DFT results

formula  space group  case  theory  remark  electron effective mass [m0]  observed
monoclinic Li2ScYS4  C2/m  cell parameters taken from Li2ScBiS4  MS2  doubtful  0.57  -
monoclinic PbCd3Se2Te2  Pm  -  PBE  -  0.29  -
2H-aluminum nitride  -  -4.5% [11-20] uniaxial strain, lateral dimensions fixed  r2SCAN  -  0.32  -
gamma-CuI  F-43m  -1% biaxial strain in the (111) plane  PBE  -  0.15  unstrained CuI (γ, zincblende, F-43m): electron mass 0.3 m_e
hexagonal ordered Sc0.5Al0.5N  P-6m2  -  PBEsol  -  0.53  -
monoclinic ordered K0.5Na0.5HS  Pm  -  PBE  -  0.39  -
orthorhombic Y2AlN3  Immm  -  PBEsol  doubtful  0.27  -
monoclinic zinc metastannate  C2/m  +2.25% [100]/[010] shear strain  PBE  -  0.16  -
Pb3ZrHf2O9  Pmm2  -  r2SCAN  -  0.33  -
trigonal Y7GaN8  P3m1  cell parameters taken from In7GaN8  LAK  -  0.40  -
rhombohedral lithium bismuthate  R-3c  -  AM05  -  0.57  -
orthorhombic InAl2As2Sb  Imm2  -  PBEsol  -  0.05  -